Simulation summary

When the band of the O-H stretch of weakly hydrogen-bonded OH bonded to Si (one mode per cell) at the reacting site after the step O-H* + SiMe3(NEt2) → O-SiMe2(NEt2)* + CH4 on α-cristobalite SiO2(101) with a single-silanol density of 4.9 nm⁻² (1.6 nm² cell) is calculated with r2SCAN+rVV10 (remark: not checked against measurements; the product may have lower forms), the infrared intensity I⊥ (per cell, field perpendicular to the surface plane) is 6.1 km/mol.
When the band of the rock of SiH3 bonded to Ge (2 modes per cell) at the reacting site after the step Si2H6(g) → SiH3* + SiH3* (at the two atoms of one dimer (bare Si and bare Ge)) on otherwise H-terminated Si(001)-2×1 (2.4 nm² cell) is calculated with r2SCAN+rVV10 (remark: not checked against measurements; the product may have lower forms), the infrared intensity I⊥ (per cell, field perpendicular to the surface plane) is 0.0 km/mol.
When the band of the N-H stretch of hydrogen-bonded NH bonded to two Si (one mode per cell) at the reacting site before the step N-H* + Hf(NMe2)4 → N-Hf(NMe2)3* + HNMe2 on NH2/NH-terminated amorphous Si3N4 (4.3 NH2/nm², 4.3 NH/nm²) (1.2 nm² cell) is calculated with r2SCAN+rVV10 (remark: not checked against measurements; one small patch, and a learned potential made the glass), the infrared intensity I⊥ (per cell, field perpendicular to the surface plane) is 29 km/mol.
We ran GGA-PBEsol on the band of the antisymmetric N-C stretch of CH3 bonded to N (mixed with the rock of CH3 bonded to N; the 3rd highest in wavenumber of 3 such; 2 modes per cell) at the reacting site after the step Ti(NMe2)4 → Ti(NMe2)3* + NMe2* on bare Ru(0001) (1.0 nm² cell) (remark: not checked against measurements; the product may have lower forms) and found that its infrared intensity I⊥ (per cell, field perpendicular to the surface plane) is 0.3 km/mol.
When the band of the antisymmetric Si-O stretch of O bonded to Ga and Si (mixed with the Ga-O stretch of O bonded to Ga and Si; one mode per cell) at the reacting site after the step O-H* + O-SiH2(NEt2)* → (O)2SiH2* + HNEt2 (earlier: SiH2(NEt2)2 binds at O-H and loses NEt2 as HNEt2) on a-InGaZnO4 with 6.9 surface OH sites per nm² (1.2 nm² cell) is calculated with r2SCAN+rVV10 (remark: not checked against measurements; one small patch, and a learned potential made the glass; the product may have lower forms), the infrared intensity I⊥ (per cell, field perpendicular to the surface plane) is 0.3 km/mol.
We ran GGA-PBEsol on the band of the bend of OH bonded to two Hf (mixed with the skeletal bend at Mo bonded to five F and two O; symmetric Mo-F stretch of F bonded to Hf and Mo; the lower in wavenumber of 2 such; one mode per cell) at the reacting site before the step O-MoF5* + H2O → O-MoF4(OH)* + HF (earlier: MoF6 binds at O-H and loses F as HF) on hydroxylated m-HfO2(-111) with 2.3 terminal and 2.3 bridging OH groups per nm² (1.3 nm² cell) (remark: not checked against measurements; other bonds also changed, which the equation doesn't show; less sure, as it couples to atoms that were held) and found that its infrared intensity I⊥ (per cell, field perpendicular to the surface plane) is 2.0 km/mol.